DFT results

| Compound | Space group | System | Method | Remark | Principal ¹⁷O hyperfine value (smallest in size) [MHz] | Principal ¹⁷O hyperfine value (middle in size) [MHz] | Principal ¹⁷O hyperfine value (largest in size) [MHz] | Core-polarization part of the isotropic ¹⁷O hyperfine coupling [MHz] |
|---|---|---|---|---|---|---|---|---|
| monoclinic gallium sesquioxide | - | complex formed by gallium-site beryllium and gallium-site iron, charge -1, spin 5/2, on the Ga site with 4 O at a mean 1.84 Å and the Ga site with 6 O at a mean 2.00 Å, about C1 symmetry, nucleus: O with 2 Ga at 1.84 to 1.94 Å and 1 Fe at 1.94 Å, 1.94 Å from the atom with the most spin | DFT-HSE06 | - | -8.74 | -11.6 | -17.8 | 3.73 |
| hafnium zirconate (HfZrO4) | Pc, monoclinic | complex formed by hafnium-site lanthanum and zirconium-site yttrium, polar orthorhombic phase, Hf and Zr in alternate (001) planes, charge -1, spin 1/2, about C1 symmetry, nucleus: O with 2 Hf at 2.05 to 2.12 Å and 1 Zr at 2.17 Å, 2.71 Å from the atom with the most spin | DFT-HSE06 | this charge is never the stable one; the defect's images may have set the spin's place | 0.50 | 0.66 | -16.9 | 4.83 |
| α-aluminum(III) oxide | - | complex formed by aluminum-site calcium and copper at an interstitial site, charge +1, spin 1/2, about C1 symmetry, nucleus: O with 1 Cu at 1.91 Å and 4 Al at 1.91 to 2.10 Å, 1.91 Å from the atom with the most spin | DFT-HSE06 | - | -22.1 | -22.1 | -66.8 | 11.3 |
| ferroelectric orthorhombic hafnium(IV) oxide | - | complex formed by oxygen-site nitrogen and oxygen-site nitrogen, charge -1, spin 1/2, on the O site with 3 Hf at a mean 2.10 Å and the O site with 4 Hf at a mean 2.18 Å, about C1 symmetry, nucleus: O with 3 Hf at 2.02 to 2.16 Å, 2.71 Å from the atom with the most spin | DFT-HSE06 | this charge is never the stable one; the electron may be partly the host's own | -3.95 | -4.01 | -19.7 | 4.10 |
| monoclinic ZrO2 | P21/c | Nb on Zr's site next to Si on Zr's site, charge -1, spin 1, about C1 symmetry, nucleus: O with 2 Zr at 2.04 to 2.12 Å and 1 Nb at 2.18 Å, 2.18 Å from the atom with the most spin | DFT-HSE06 | - | 0.19 | -1.62 | 4.60 | 0.83 |